| compound | case | method | shortest interfacial Al-Si bond, adsorbate Al to substrate Si [angstrom] | shortest interfacial Cl-Si bond, adsorbate Cl to substrate Si [angstrom] | largest Al-Cl bond length change upon adsorption [angstrom] |
|---|---|---|---|---|---|
| AlCl₃ adsorbate on a bare silicon (100) substrate, p(2×2) buckled-dimer surface | coverage 0.85 per nm², intact | r2SCAN+rVV10 | 2.40 | 2.32 | 0.270 |